ZnInGaO4 (R3m, #160), Be-for-Zn substitution, ordered approximant, 1×10²⁶ neutral defects/m³
functional: HSE06 (partly with r2SCAN force constants) + T-matrix and Boltzmann transport
remark: the same calculation in r2SCAN missed its lab check; the real, disordered material conducts heat much less well
average phonon-defect scattering rate at 0.5 THz due to force-constant changes only: 0.012 ns⁻¹
average phonon-defect scattering rate at 1 THz due to force-constant changes only: 0.13 ns⁻¹
average phonon-defect scattering rate at 1.5 THz due to force-constant changes only: 0.61 ns⁻¹
average phonon-defect scattering rate at 2 THz due to force-constant changes only: 1.5 ns⁻¹
average phonon-defect scattering rate at 3 THz due to force-constant changes only: 33 ns⁻¹
average phonon-defect scattering rate at 4 THz due to force-constant changes only: 39 ns⁻¹

OH-terminated amorphous SiO2 (4.1 OH nm⁻²), reaction [C2H3O2]* + MoCl5 → Cl* + [C2H3O2]MoCl4 at a full inhibitor layer of acetic acid (bound by AcOH + OH* → C2H3O2* + H2O; 3.4 per nm²), less one molecule per cell,, simulation cell cross-section 1.45 nm²
functional: r2SCAN+rVV10
remark: not checked against measurements; an unconfirmed saddle; one patch of a glass that a learned potential made; the slab has a lower form
TS energy relative to separated reactants: 0.51 eV
ΔE‡ (from the adsorbed state): 1.65 eV

ZnO, N in an interstitial position, charge +1, Cs symmetry, atom: the defect's N, with 1 O and 2 Zn as neighbours
functional: DFT (r2SCAN)
ω_E (stiffest axis, all other atoms clamped): 1048 1/cm
Einstein-oscillator wavenumber ν̃_E for one atom vibrating along its second-stiffest axis in an otherwise rigid lattice: 440 1/cm
lowest principal Einstein frequency of the atom with the rest of the lattice held fixed: 191 1/cm

Si solute at the fcc Rh Σ5 (001) twist boundary, Rh-site substitution, solute areal density 2.77 nm⁻²
functional: DFT (r2SCAN)
remark: the solute changed the boundary's structure
minimum Si-Rh distance: 2.32 angstrom
QTAIM (Bader) atomic charge of the Si solute: 0.95 e
segregation-induced normal expansion of the grain boundary, relative to the undecorated boundary: -0.06 angstrom

the reactant complex of the gas-phase ligand exchange BBr3 + SiH3N(CH3)2 → BBr2N(CH3)2 + SiH3Br, singlet
functional: ωB97X-D3(BJ)
molar entropy at 298 K and 1 bar referenced to the isolated reactants: -196.2 J/(mol K)
net Hirshfeld charge on the first reactant moiety: -0.33 e

(0001) face of AlN with three quarters of its outermost aluminum atoms bound to NH2 and the remainder to NH3, Al atom (bonded to O and 2 C, and to N of the surface) of intact adsorbed AlMe2(OiPr), adsorbate coverage of 1.00 per nm²
functional: HSE06 ΔSCF on r2SCAN+rVV10 geometries
remark: its lab check passed, but had no case like this; the slab has an unscreened polarization field; the slab's own field lowers the top's lines by roughly 0.55 eV against the substrate's; its calibration, in a metal, may not carry over
Al 2p3/2 core-electron binding energy (CEBE) from the adsorbate-free substrate's vacuum level on a scale anchored to one measured line: 76.65 eV

gas-phase adduct of GaF3 with SiH2Cl2 preceding the silylation step that forms Ga(SiHCl2)F2 and HF, calculated as a singlet
functional: ωB97X-D3(BJ)
gallium–fluorine distance for the bond that the reaction cleaves: 1.77 angstrom
Mayer bond order of the reaction's scissile Ga–F bond: 0.87
hydrogen–silicon distance for the bond that the reaction cleaves: 1.46 angstrom
Mayer bond order of the reaction's scissile H–Si bond: 0.95
d(Ga–Si) for the bond formed by the reaction: 3.38 angstrom
Ga-Si Mayer bond order (bond formed by the reaction): 0.00

Si, complex of B at a substitutional site and N at a substitutional site, charge -1, C3v symmetry, local vibrational mode: the 2nd highest of 2, 2-fold degenerate
functional: RPBE at r2SCAN's lattice
harmonic mode frequency ω (64-site supercell, Brillouin zone sampled at one point): 640 1/cm